First-principles data

CaMn4O6 (P21) by r2SCAN+U => C44 64.7 GPa, C55 60.5 GPa, C66 52.8 GPa, C15 -25.1 GPa, C25 -15.6 GPa, C35 -24.6 GPa
rhombohedral Sr3InB3O9 (#148) by DFT (r2SCAN) => B NQCC (absolute value) 2.67 MHz, highest zero-field quadrupole resonance frequency of the B nuclei 1.34 MHz
GdNiP (P63/mmc) by DFT (r2SCAN) => Fermi-level DOS projected onto Gd 5d orbitals (per eV per Gd atom) 0.43, Fermi-level DOS projected onto Gd 4f orbitals (per eV per Gd atom) 0.018, Fermi-level DOS projected onto Ni 3d orbitals (per eV per Ni atom) 0.38, Fermi-level DOS projected onto P 3p orbitals (per eV per P atom) 0.17
La3Ag3Ga (C2/m) by DFT (r2SCAN) => Ag–Ga nearest-neighbor distance 2.64 Å, closest Ag–Ag contact distance 2.85 Å, La–Ag nearest-neighbor distance 3.17 Å
monoclinic IrHg2F8 (#12) by DFT (r2SCAN) => density-of-states mass of conduction electrons 9.3 m_e, N_C (300 K) 7.1e+20 cm^-3, energy difference from the first conduction band to the next with the same spin 0.46 eV, energy separation to the opposite-spin conduction band minimum 0.43 eV, effective mass (holes) 12 m_e, m_dh* 8.3 m_e
orthorhombic C2H2Cl2N2PbS2 (#19) by r2SCAN + spin-orbit coupling => hole-band spin splitting 6 meV, k-linear spin-splitting coefficient of the valence band 0.18 eV Å, SOC-induced conduction-band spin splitting 150 meV, spin-splitting strength α in the conduction band 0.62 eV Å
monoclinic AmLi3Br6 (#5) by r2SCAN+rVV10 => ΔH_f -1.8 eV atom⁻¹
orthorhombic AlPt5Pd2 (#55) by DFT (r2SCAN) => Fermi-level DOS projected onto Pd 4d orbitals (per eV per Pd atom) 1.28, Fermi-level DOS projected onto Pt 5d orbitals (per eV per Pt atom) 1.19, Fermi-level DOS projected onto Al 3p orbitals (per eV per Al atom) 0.12
orthorhombic Ag3LaSr2 (#65) by DFT (r2SCAN) => abs. cross section per particle volume (small sphere in water, 400–700 nm) 32 μm²/μm³, abs. cross section per particle volume (small sphere in water, 700–1350 nm) 11 μm²/μm³
orthorhombic Al4Mg (#71) by DFT (r2SCAN) => Fermi-level density of states 0.38 per eV per atom
monoclinic C8H12O2 (#14) by r2SCAN+rVV10 => mean net atomic charge of C from Bader analysis 0.23 e, mean net atomic charge of H from Bader analysis 0.03 e, mean net atomic charge of O from Bader analysis -1.08 e
Fr2NaLaCl6 (Fm-3m) by r2SCAN+rVV10 => francium electric field gradient (V_zz) 0.00 ×10²¹ V/m², sodium electric field gradient (V_zz) 0.00 ×10²¹ V/m², lanthanum electric field gradient (V_zz) 0.00 ×10²¹ V/m², chlorine electric field gradient (V_zz) 1.54 ×10²¹ V/m², EFG asymmetry parameter η at the Cl site 0.00, Cl NQCC (absolute value) 3.04 MHz
LaAuBi (C2/m) by r2SCAN+rVV10 => Fermi-level density of states 0.33 per eV per atom
RbO3 (P21/c) by r2SCAN shifted to the HSE06 gap => long-wavelength refractive index 1.58, clamped-ion dielectric permittivity ε(∞) 2.50, RI at 589 nm 1.62, zero-frequency electronic birefringence Δn(0) 0.281, birefringence at a wavelength of 589 nm 0.335, Abbe number V_d 18
CuInZrS3 (P21/m) by DFT (r2SCAN) => C44 26.5 GPa, C55 24.7 GPa, C66 22.7 GPa, C15 3.4 GPa, C25 4.0 GPa, C35 15.0 GPa
tetragonal Na2RbAsS4 (#121) by hybrid DFT (HSE06) => computed minimum direct energy gap 3.21 eV, computed band gap including spin-orbit coupling 3.20 eV
monoclinic Zn4Ag5Cu2 (#12) by DFT (r2SCAN) => real part of the dielectric function at 633 nm -19, absorptive part ε_2 of the complex permittivity for 633 nm light 8.5
Nb6NiCu (I4/mmm) by DFT (r2SCAN) => worst-axis ρ_0λ 15.3 ×10⁻¹⁶ Ω m²
tetragonal ordered Mg0.5Hg0.5Se (#115) by r2SCAN+rVV10 => VB1–VB2 splitting 0.00 eV
triclinic CrO2F4 (#2) by r2SCAN+rVV10 => electron effective mass 11.00 m_e
tetragonal CoYP (#109) by DFT (r2SCAN) => net spin moment 0.2 μ_B/atom
tetragonal RhMn2V3 (#123) by DFT (r2SCAN) => ΔH_f -0.3 eV atom⁻¹
monoclinic Hg7Ag2P8I6 (#12) by hybrid DFT (HSE06) => computed minimum direct energy gap 1.51 eV, computed band gap including spin-orbit coupling 1.41 eV, computed spin-orbit-corrected direct band-gap energy 1.46 eV
tetragonal Ga4Co5W (#123) by DFT (r2SCAN) => Ga 4p electron count per atom (filled states) 2.4, centre of gravity of the occupied Ga 4p states with respect to the Fermi energy -4.79 eV